{"compound": "HfSiOxNy glass (Hf:Si = 62:38, O:N = 73:27)", "method": "r2SCAN+rVV10", "remark": "a learned potential made the glass", "density [g/cm³]": 7.13}